{"compound": "gas-phase DEA reaction RuOI + e⁻ → RuI⁻ + O", "method": "ωB97M-V//ωB97X-D3(BJ)", "remark": "not checked against measurements; a ground state's spin is unsure", "thermochemical threshold at 0 K [eV]": 2.94}
{"compound": "electron-impact fragmentation of ZrF3(OH) gas into the positive ion ZrF3⁺ and the negative ion OH⁻", "method": "ωB97M-V//ωB97X-D3(BJ)", "remark": "not checked against measurements", "thermochemical threshold at 0 K [eV]": 11.71}
{"compound": "amorphous AlOF", "system": "reaction Al* + PMe3(g) → Al(PMe3)* at a top Al atom (originally bonded to 4 F and 2 O), surface: rebuilt, cell area: 1.39 nm²", "method": "RPBE//r2SCAN+rVV10", "remark": "not checked against measurements; a state may be metastable; one site of one small amorphous model", "energy of reaction for ligand uptake [eV]": 0.09}
{"compound": "the gas-phase reaction GeMe3(NEtMe) → GeMe2(NEtMe) + Me", "method": "a collision-limit estimate on CCSD(T)//PBE0-D3(BJ)", "remark": "not checked against measurements", "log10 of an upper bound on the high-pressure rate constant in s⁻¹ at 200 °C": -17.2, "log10 of an upper bound on the high-pressure rate constant in s⁻¹ at 300 °C": -11.0, "log10 of an upper bound on the high-pressure rate constant in s⁻¹ at 400 °C": -6.6}
{"compound": "wurtzite AlN doped with 16.7% Gd on the cation sites", "system": "(0001) film, -3% biaxial strain, one Al40Gd8N48 SQS", "method": "LDA", "remark": "the same calculation in r2SCAN+rVV10 missed its lab check", "thickness coupling coefficient kt² [%]": 3.5}
{"compound": "dried amorphous SiO2, with strained, exposed Si and 1.4 free OH per nm²", "system": "F atom (bonded to C; one of 3 alike) of intact adsorbed CF3COOH, coverage 0.69 per nm²", "method": "r2SCAN ΔSCF on r2SCAN+rVV10 geometries", "remark": "its lab check passed, but had no case like this; one small patch, and a learned potential made the glass; the surface is metastable, as it has a lower form; at best metastable, as a reacted form is lower", "F 1s core-level binding energy (CLBE, from the surface's pre-adsorption vacuum level, aligned to one measured peak) [eV]": 695.32}
{"compound": "Sn_Si substitutional defect at the (011) twin boundary in C54-type TiSi2", "system": "areal solute density 1/1.13 nm⁻², indices referred to a cell with a < b < c", "method": "RPBE", "remark": "not checked against measurements", "change in Griffith work of interfacial separation per solute atom (Rice-Wang, negative if embrittling), solute at the energetically preferred site on either fracture surface [eV]": -1.64}
{"compound": "Be–Tl pair (neutral atoms, isolated)", "system": "lowest-energy electronic solution found, vs. two non-interacting atoms", "method": "scalar-relativistic LDA", "remark": "not checked against measurements", "interatomic potential energy U(r) at r = 0.45 Å [eV]": 736.7, "interatomic potential energy U(r) at r = 0.5 Å [eV]": 546.4, "interatomic potential energy U(r) at r = 0.6 Å [eV]": 319.7}